{"formula": "a 2-atom Rh cluster on a free monolayer of MoS2, with one top S in 16 missing", "case": "lowest form found, unreacted with the surface", "xc": "HSE06+D3(BJ)//r2SCAN+rVV10", "remark": "the same calculation in r2SCAN+rVV10 missed its lab check; each separated part has a vacancy of its own", "−E_form per atom of the adsorbed cluster, relative to isolated adatoms (positive = stable) [eV]": -0.84, "energy to remove one atom from the cluster as an isolated adatom [eV]": -1.68}
{"formula": "dissociation of adsorbed MoH2 into adsorbed MoH and H on Mo(110)", "xc": "rev-vdW-DF2", "remark": "this method puts whole depositions too far uphill", "reaction energy for separately adsorbed reactants and products [eV]": 0.00}
{"formula": "the reaction Si2H6* → 2 SiH3* on Rh(111) precovered with 6.0 Cl per nm²", "case": "1.01 nm² cell", "xc": "r2SCAN+rVV10//rev-vdW-DF2", "remark": "not checked against measurements; it may split as it lands; a bond is so stretched that an adsorbate may be little more than its pieces; an adsorbed state may be short-lived; the slab's lower magnetic state isn't used", "reaction energy for separately adsorbed reactants and products [eV]": -3.88}
{"formula": "a single Al adatom at an A step (with a square microfacet) of Cu(111)", "xc": "transition-state theory on PBEsol with r2SCAN+rVV10's prefactor", "remark": "the same calculation in r2SCAN+rVV10 missed its lab check on barriers", "jump rate per path over the step edge to the lower terrace at 25 °C [s⁻¹]": 46000, "jump rate per path over the step edge to the lower terrace at 100 °C [s⁻¹]": 1.8e+06, "jump rate per path over the step edge to the lower terrace at 250 °C [s⁻¹]": 1.2e+08, "jump rate per path over the step edge to the lower terrace at 400 °C [s⁻¹]": 1.2e+09}
{"formula": "gas-phase reaction WOF4(NHMe2) → WOF4 + HNMe2", "xc": "r2SCAN-D4//PBE0-D3(BJ)", "remark": "this method missed its lab check", "enthalpy of bond dissociation at 298 K [kJ mol⁻¹]": 114.9}
{"formula": "α-cristobalite SiO2(101) with 4.9 single silanols per nm²", "case": "band of the C-C stretch of CH bonded to two C and Ru (the higher in wavenumber of 2 such; 2 modes per cell) at the reacting site after the step O-H* + RuCp2 → O-Ru(C5H5)* + CpH, 1.6 nm² cell", "xc": "rev-vdW-DF2", "remark": "the product may have lower forms", "mean length of the bonds involved in the stretch [Å]": 1.442}
{"formula": "reaction Co(EtCp)2(g) → Co(s) + 5/3 cyclo[C(CHCH3)CHCHCHCH](g) + 7/6 C2H4(g)", "xc": "rev-vdW-DF2", "remark": "this method missed its lab check, putting depositions too far uphill", "ΔE_elec of reaction [eV]": 2.01, "Gibbs free energy change at 200 °C for gaseous reactants and products each at 1 bar [eV]": 0.34, "Gibbs free energy change at 300 °C for gaseous reactants and products each at 1 bar [eV]": 0.02, "Gibbs free energy change at 400 °C for gaseous reactants and products each at 1 bar [eV]": -0.29}
{"formula": "amorphous InGaZnO4 (a-InGaZnO4)", "case": "In atom (bonded to 6 O; 4.00 Å from the defect) at an O vacancy holding one H (charge -1; as H on metal; the missing O was bonded to 2 Ga and 1 Zn; nearest metals Ga at 1.6 Å, Zn at 1.6 Å, Ga at 1.9 Å, Zn at 3.6 Å and Ga at 3.8 Å)", "xc": "r2SCAN", "remark": "not checked against measurements; a learned potential made the glass; metals trap two of the electrons, and in HSE06 such forms are almost never as stable as charge +1; includes a lasting rearrangement of the glass; without the cell's charged background, about 0.2 eV higher per unit of positive charge; with the core hole its sign may differ", "initial-state In 1s binding energy relative to the average for indium in the defect-free film [eV]": -0.15, "defect-induced initial-state shift in the In 1s binding energy of the same atom [eV]": 0.01}